DFT results

| Compound | Functional | Remark | Result | expt. |
|---|---|---|---|---|
| Al on ZnTe(001) | r²SCAN with HSE06 band edges | this method failed a lab check: a barrier's change between two contacts on one III–V crystal; this method failed a lab check: a barrier's change between two nitrides or other such compounds on Si or Ge | electron barrier 0.83 eV; hole barrier 1.13 eV | - |
| cubic BaS(100) with a SiC(110) [F-43m] overlayer | r²SCAN+rVV10 with HSE06 band edges | - | valence offset (film less substrate) 0.96 eV; conduction offset (film less substrate) 0.12 eV | - |
| LiF(001)/TiN(001) interface | r²SCAN+rVV10 | - | spacing 2.22 Å | - |
| rhombohedral AlF3(10-11) with a trigonal ZrSe2(0001) overlayer | r²SCAN+rVV10 with HSE06 band edges | - | valence offset (film less substrate) 7.95 eV; conduction offset (film less substrate) -1.95 eV | - |
| cubic YH2(111)/cubic ZrO2(111) interface | r²SCAN+rVV10 | - | shortest distance across 2.20 Å; interface dipole -0.56 eV | - |
| GaN(10−10)/Ir(001) interface | r²SCAN+rVV10 with HSE06 band edges | - | electron barrier 1.66 eV | Ir on GaN: Schottky barrier for electrons = 1.12 eV |
| Fm-3m HfO2(111), distorted by relaxation, on Fm-3m TaN(100) | r²SCAN+rVV10 | this method missed its lab check | static permittivity of the film's bulk crystal along the normal 31.9; electronic permittivity of the film's bulk crystal along the normal 4.93 | - |
| B0.6P0.4O1.9/1L WSe2 insulator-semiconductor interface | r²SCAN | a learned potential made the glass; this method failed its lab check | insulator density 1.891 g/cm³; insulator's optical permittivity 2.042 | - |
| rhombohedral NaYS2(0001) with a monoclinic GeS2(001) overlayer | r²SCAN+rVV10 with HSE06 band edges | - | valence offset (film less substrate) -2.38 eV; conduction offset (film less substrate) -2.10 eV | - |
| cubic NiAl(110)/orthorhombic CsCuO(100) stack | r²SCAN+rVV10 with HSE06 band edges | this method failed a lab check: a barrier's change between two metals on one substrate | electron barrier 1.25 eV; hole barrier 0.93 eV | - |
| Si0.5Y0.5O1.27N0.32/GaN insulator-semiconductor interface | r²SCAN with hybrid band edges | a learned potential made the glass; this method failed a lab check: barrier for electrons | electron barrier 2.202 eV | - |
| rhombohedral Y6WO12(10-11) with a triclinic In4Sn3O12(001) overlayer | r²SCAN+rVV10 with HSE06 band edges | - | valence offset (film less substrate) -0.50 eV; conduction offset (film less substrate) -2.14 eV | - |